C₁₃H₁₂N₄O₄ (P2₁) by HSE06 hybrid DFT => calculated bandgap 2.95 eV
YMg4Rh2 (P42/mnm) by r2SCAN meta-GGA => calculated bandgap 0.00 eV
Al(NO₃)(SeO₄)·7H₂O (P-1) by r²SCAN+rVV10 => calculated bandgap 4.39 eV
ZrNiCuAl (F-43m) by r2SCAN meta-GGA => calculated bandgap 0.00 eV
Sr3WN3 (Cmcm) by HSE06 hybrid DFT => calculated bandgap 0.00 eV
Na2Li(NH2)3 (P42/m) by HSE06 hybrid DFT => calculated bandgap 3.99 eV
Ca₂Pt₅Si₂ (P4/mmm) by r2SCAN meta-GGA => calculated bandgap 0.00 eV
NaNi₄P₃ (P4/mmm) by HSE06 hybrid DFT => calculated bandgap 0.00 eV
RhPt3In2 (Pmc21) by r2SCAN meta-GGA => calculated bandgap 0.00 eV
ZnSeO3 (Pbca) by HSE06 hybrid DFT => calculated bandgap 5.79 eV
LaCu₃P₂ (C2/m) by HSE06 hybrid DFT => calculated bandgap 0.00 eV
Sb₈S₉ (R-3m) by HSE06 hybrid DFT => calculated bandgap 0.00 eV
Cs3Rb2NaCl6 (C2/m) by HSE06 hybrid DFT => calculated bandgap 6.16 eV
Ba2Ga3Al6 (P-62m) by r2SCAN meta-GGA => calculated bandgap 0.00 eV
YRh₄Sn₆ (I-42m) by r2SCAN meta-GGA => calculated bandgap 0.00 eV
Rb₂AgF₆ (I4/mmm) by HSE06 hybrid DFT => calculated bandgap 2.05 eV